Simulation summary

When Al$_{7}$N$_{3}$Sb$_{4}$ in No. 146 is calculated with rSCAN, the directional harmonic mean hole mass ⟨1/m$_{h}$*⟩⁻¹ is 0.894 m0.

When Ti$_{2}$NbSi$_{2}$ in No. 127 is calculated with AM05, the DOS near E$_{F}$ (about ±0.4 eV) is 0.501 states/eV per atom.

We ran DFT-PBEsol on HgN$_{2}$ in No. 12 and found that its directional harmonic mean hole mass ⟨1/m$_{h}$*⟩⁻¹ is 0.453 m0.

We ran DFT-r2SCAN on MoN in No. 194 ((11-20) plane strained biaxially by +2.4%) and found that its DOS near E$_{F}$ (about ±0.2 eV) is 0.375 states/eV per atom, its E$_{strain}$ is 27.14 meV/atom and its mean in-plane stress (negative in compression) is 17.42 GPa.

We ran DFT-HSE06 on Ni$_{6}$SnSb in No. 187 and found that its V/N is 12 Å^3/atom.

We ran SevenNet-l3i5 (machine-learned potential) on IrNi$_{5}$ in No. 65 ((010) plane strained biaxially by -2.25%) and found that its V/N is 11 Å^3/atom.

When Ge4SnSSe4 in R3m is calculated with DFT-HSE06, the formation energy per atom is -0.2 eV atom⁻¹.

When GaAl$_{2}$BN$_{4}$ in No. 82 (at a pressure of 8 GPa) is calculated with MS1, the V/N is 9 Å^3/atom.

We ran Stillinger-Weber (force field) on Hg$_{4}$S$_{2}$SeTe in No. 82 and found that its bulk modulus K is 56 GPa.

We ran SCAN on δ-Pd$_{2}$Al$_{3}$ (+2% biaxial strain in (11-20), no Poisson relaxation) and found that its DOS near E$_{F}$ (about ±0.2 eV) is 0.220 states/eV per atom, its E$_{strain}$ is 12.82 meV/atom and its mean in-plane stress (negative in compression) is 6.419 GPa.

When CsBiN in C2/m (+2% biaxial strain in the (010) plane) is calculated with DFT-HSE06 (remark: doubtful: it relaxed to a cell whose proportions differ from the given one's by over 8%), the V/N is 43 Å^3/atom.

We ran DFT-HSE06 on Be$_{2}$Zn$_{3}$S$_{2}$Te$_{3}$ in No. 160 and found that its calculated E$_{g}$ is 1.6 eV.

We ran DFT-r2SCAN on La2AlInO6 in R-3 and found that its static dielectric constant κ is 31.

We ran DFT-r2SCAN on CoNi$_{3}$Pd$_{2}$ in No. 10 and found that its minimum optical phonon frequency ω$_{min}$ at the Γ point (imaginary modes negative) is 76.08 cm⁻¹.

When Ta$_{2}$MoVS$_{8}$ in No. 25 is calculated with r²SCAN+rVV10, the net magnetic moment μ is 0.2 μB/atom.

When Fr2CsK3Br6 in C2/m is calculated with DFT-r2SCAN (remark: without LO-TO splitting), the highest optical phonon frequency at Γ is 117 cm⁻¹.